Calculated properties

Calculations on interstitial C near the interface between nitrided SiO2 and the (11-20) face of 4H-SiC (0.9 Å into the amorphous SiO2 from interface 2, bonded to 1 N at charge +2, bonded to 1 H + 1 O + 2 Si at charge -2) with TASK (remark: one site in one model; shallow levels aren't counted; the defect moves or rebonds away from this site) yield a q(E_F = E_VBM), 4H-SiC of 1 e and a lowest-formation-energy charge state at the 4H-SiC conduction band minimum of -1 e.
With TASK, we obtain for V_Si near the Al2O3/4H-SiC(0001) interface (4.0 Å into the 4H-SiC from interface 2, the C face, (000-1), of 4H-SiC against Al2O3, at a site bonded to 4 C) (remark: one site in one model; shallow levels aren't counted; the defect moves or rebonds away from this site; includes a wider rearrangement of the stack; involves a charge that breaks a bond of the interface's own) a q(E_F = E_VBM), 4H-SiC of 2 e and a lowest-formation-energy charge state at the 4H-SiC conduction band minimum of -3 e.